CsSbTe2 (space group R3m)
functional: DFT (LDA)
calculated direct band gap: 1.103 eV

FeHf2Mn3 (space group R-3m, #166)
functional: DFT-r2SCAN
DOS within ~0.2 eV of E_F: 0.678 states/eV per atom
electron spin polarization in an energy window around E_F: 36.21 %
max. atomic spin moment m_s: 2.034 μ_B

Al2Fe2Ir2MnTi (space group P-4m2, #115)
functional: WC
total magnetic moment per atom: 0.38 μ_B/atom

S2Te2VW (space group P-6m2, #187), spin-paired calculation
functional: DFT (LDA)
remark: doubtful: it includes the strain energy of another functional's geometry
total energy referenced to the ferromagnetically initialised calculation: -12.19 meV per V atom

HNaSe (space group P2_1/m, #11)
functional: DFT-HSE06
calculated direct band gap: 3.514 eV
arithmetic mean of the Voigt and Reuss shear moduli: 7.21 GPa
E_Hill: 19.10 GPa
isotropic Poisson ratio (VRH): 0.324
longitudinal sound speed in the polycrystalline material: 3.090 km s⁻¹
transverse sound velocity v_t of the polycrystalline aggregate: 1.578 km s⁻¹

ordered Mg0.25Zn0.75Se (space group Cm, #8)
functional: PET-OMat-S (machine-learned potential)
E_f: -0.84 eV per atom

Al4Co3Pt (space group P4/mmm, #123), +0.75% axial strain in the [110] direction
functional: DFT (LDA)
DOS within ~0.2 eV of E_F: 0.343 states/eV per atom
energy relative to the unstrained structure: 0.697 meV atom⁻¹
uniaxial tensile stress (negative in compression): 1.953 GPa

Ca2VO4 (space group I-42d), spins alternating (001) planes
functional: DFT-r2SCAN
total magnetic moment per atom: 0.00 μ_B/atom

Hf3N6Ta2W (space group P3m1, #156), +3% axial strain in the [11-20] direction
functional: DFT-r2SCAN
DOS within ~0.4 eV of E_F: 0.323 states/eV per atom
energy relative to the unstrained structure: 13.60 meV atom⁻¹
uniaxial tensile stress (negative in compression): 13.61 GPa

rocksalt ClLi (space group Fm-3m, #225)
functional: rev-vdW-DF2
calculated direct band gap: 6.316 eV
experiment: band gap 9.4 eV (rock salt, mostly low-temperature values)

GeLuZn (space group P6_3/mmc, #194), at the lattice parameters of LaZnGe
functional: OFR2
calculated bandgap energy: 0.00 eV

A15 SiV3, -0.5% axial strain in the [110] direction
functional: DFT-r2SCAN
DOS within ~0.2 eV of E_F: 1.414 states/eV per atom
energy relative to the unstrained structure: -0.350 meV atom⁻¹
uniaxial tensile stress (negative in compression): -0.327 GPa

HfPtSe3Te (space group Cm), at 1.5 GPa
functional: vdW-DF-C09
DOS within ~0.2 eV of E_F: 0.241 states/eV per atom

MnP-type PdSn, -0.75% axial strain in the [100] direction
functional: vdW-DF2
calculated bandgap energy: 0.00 eV
experiment: unstrained PdSn (B31, Pnma): band gap 0 eV (a metal, no gap)

AlMgNbRu (space group F-43m, #216)
functional: PBEsol+DMFT
calculated bandgap energy: 0.38 eV

S6SnTiZr (space group R3, #146), under biaxial strain of +2% in the (0001) plane, other dimensions fixed
functional: HSE06+D3
calculated direct band gap: 1.722 eV
energy relative to the unstrained structure: 7.737 meV atom⁻¹
mean biaxial stress (tension positive): 2.948 GPa